Computed values

DFT-r2SCAN predicts that AuNa3S2 [#167] has a calculated minimum direct band gap of 3.35 eV.
DFT-HSE06 gives NbSeBr3 [C2/c] a calculated minimum direct band gap of 1.80 eV.
DFT-r2SCAN predicts that Ca3GeO5 [#186] has a calculated minimum direct band gap of 2.80 eV.
r2SCAN+rVV10 gives BiSb2I2 [#12] a calculated minimum direct band gap of 0.25 eV.
r2SCAN+U+rVV10 gives tungsten(IV) oxydichloride (WOCl2) [#132] a calculated minimum direct band gap of 1.51 eV.
DFT-HSE06 gives CuTlO [#139] a calculated minimum direct band gap of 1.12 eV.
DFT-HSE06 gives Ba2CdTe2Cl2 [P-4m2] a calculated minimum direct band gap of 2.21 eV.
DFT-HSE06 gives ScDyNa2Se4 [#166] (remark: 4f levels left out) a calculated minimum direct band gap of 3.03 eV.
DFT-HSE06 predicts that LuCs3Cl6 [#225] has a calculated minimum direct band gap of 6.13 eV.
DFT-r2SCAN gives SbBO4 [Cmcm] a calculated minimum direct band gap of 1.79 eV.
DFT-HSE06 predicts that VAgK2S4 [#70] has a calculated minimum direct band gap of 2.40 eV.
DFT-HSE06 predicts that MnMg2H7 [#63] has a calculated minimum direct band gap of 3.86 eV.
r2SCAN+U predicts that iron orthotantalate (FeTaO4) [#113] has a calculated minimum direct band gap of 2.59 eV.
r2SCAN+U+rVV10 predicts that Aurivillius phase CoBi2O2F4 [#139] has a calculated minimum direct band gap of 1.66 eV.
r2SCAN+U gives NiYbSr3O6 [#15] a calculated minimum direct band gap of 0.76 eV.
PBE0 predicts that KDyC2O6 [#15] (remark: 4f levels left out) has a calculated minimum direct band gap of 6.97 eV.